At the transition-state theory on r2SCAN+rVV10 level, the reaction Si-CH3 + HCl → Si-Cl + CH4 of one molecule with one Si-CH3 bond in porous organosilicate glass (SiCOH) with a CH3:Si ratio of 2:3 (Si27C18O45H54 model) (attack on Si bonded to 3 O and 1 C, cleaving one typical 1.83 Å bond to C that carries 3 H and 1 Si, at 110°, 111° and 111° to that bond) (remark: not checked against measurements; the glass is a bond-switching model; no tunnelling or back reaction) shows a log₁₀ A (pre-exponential factor A in s⁻¹, with zero-point correction, 25 °C) of 12.0, a log₁₀ k (k in s⁻¹, from the reactant complex, 400 °C) of -3.2, a log10(r/s⁻¹) for the per-bond rate r at 400 °C and an equilibrium gas pressure of 1 bar of -7.1, a log₁₀ A (pre-exponential factor A in s⁻¹, with zero-point correction, 400 °C) of 11.9, a log₁₀ k (k in s⁻¹, from the reactant complex, 900 °C) of 3.2 and a log10(r/s⁻¹) for the per-bond rate r at 900 °C and an equilibrium gas pressure of 1 bar of -1.7.